Simulation summary

Compound & Symmetry & Theory & Result \\
\hline
titanium(IV) sulfide (TiS2) & #186 & r2SCAN+rVV10 & elastic constant C33 42.34 GPa; elastic constant C44 8.02 GPa; Poisson's ratio (Hill average) 0.247 \\
Ti6C2O & #136 & GGA-PBEsol & elastic constant C33 402.9 GPa; elastic constant C44 123.7 GPa; Poisson's ratio (Hill average) 0.248; longitudinal speed of sound in a polycrystal 8.615 km/s; transverse speed of sound in a polycrystal 4.986 km/s; elastic Debye temperature 709.9 K \\